Calculated properties

cleavage of the Ge–O bond by aqueous HF2⁻ in the Ge(OH)3-OGe(OH)3 cluster model of GeO2, 4 additional explicit H₂O, etchant at 1 mol L⁻¹, associative reaction path by ωB97M-V/C-PCM//B3LYP-D4 (remark: this method missed its lab check; the change with temperature is unreliable) => log10(k_Eyring/s⁻¹) per bond at 80 °C with 1 mol/L etchant 8.0
F⁻-induced Si–Ge bond scission in the SiGe model cluster SiH2(GeH3)-GeH3 in water, no further explicit solvent waters, etchant at 1 M, associative pathway by PBE0-D3(BJ)/SMD//B3LYP-D4 (remark: this method missed its lab check; the change with temperature is unreliable; rough, as its top isn't a saddle; with so few waters the barrier may be far off; ωB97M-V's barriers for Ge and SiGe are far above those from measured etch rates) => log10(k_Eyring/s⁻¹) per bond at 80 °C with 1 mol/L etchant 7.6
aqueous F⁻ attack on the Si-H bond of Si(SiH3)2(OH)-H, a cluster model of silicon, in the presence of NH4⁺, explicit solvation by 3 extra waters, 1 molar etchant in preassociated form, associative channel by LC-ωPBE-D3(BJ)/SMD//B3LYP-D4 (remark: this method missed its lab check; the change with temperature is unreliable) => log10 of the per-bond transition state theory rate in s⁻¹ at 80 °C with 1 M preformed etchant complex -0.3
aqueous cleavage of the Si-O bond of Si(CH3)(OH)2-OSiH3 (a cluster model of a low-k organosilicate) by acetic acid, 3 additional explicit H₂O, etchant at 1 mol L⁻¹, associative reaction path by LC-ωPBE-D3(BJ)/SMD//B3LYP-D4 (remark: this method missed its lab check; the change with temperature is unreliable) => log10(k_Eyring/s⁻¹) per bond at 80 °C with 1 mol/L etchant -1.4
cleavage of the Si–O bond by aqueous H2F3⁻ in the Si(OH)F2-OSi(OH)3 cluster model of SiO2, 3 additional explicit H₂O, etchant at 1 mol L⁻¹, associative reaction path by PBE0-D3(BJ)/SMD//B3LYP-D4 (remark: this method missed its lab check; the change with temperature is unreliable) => log10(k_Eyring/s⁻¹) per bond at 80 °C with 1 mol/L etchant 7.9
aqueous cleavage of the Si-C bond of SiF3-CH2SiH3 (a cluster model of SiC or SiCO) by water (helped by NH3), 3 additional explicit H₂O, etchant at 1 mol L⁻¹, associative reaction path by r2SCAN-D4/SMD//B3LYP-D4 (remark: this method missed its lab check; the change with temperature is unreliable) => log10(k_Eyring/s⁻¹) per bond at 80 °C with 1 mol/L etchant -5.2
aqueous cleavage of the Si-H bond of Si(OH)-H on an edge of a ten-atom cage cut from silicon and capped with H, as on a (100) face (a cluster model of silicon) by HF2⁻ with NH4⁺, 3 additional explicit water molecules, 1 M preassociated etchant, direct pathway without adduct formation by PBE0-D3(BJ)/SMD//B3LYP-D4 (remark: this method missed its lab check; the change with temperature is unreliable) => log10 of the per-bond transition state theory rate in s⁻¹ at 80 °C with 1 M preformed etchant complex -1.7
the aqueous oxidation of the Ga-Sb bond of Ga(OH)2(H2O)-SbH2 (a cluster model of GaSb) by H2O2, 3 further explicit waters, etchant at 1 mol/L, multistep oxidation by PBE0-D3(BJ)/SMD//B3LYP-D4 (remark: this method missed its lab check; the change with temperature is unreliable; B3LYP-D4 and ωB97M-V disagree, so the saddle may be misplaced; the metal has fewer neighbors than in many solids, so may react far more easily than its film; the metal may hold too few waters; ωB97M-V's barriers on metals are below measured ones) => log10(k_Eyring/s⁻¹) per bond at 80 °C with 1 mol/L etchant -1.0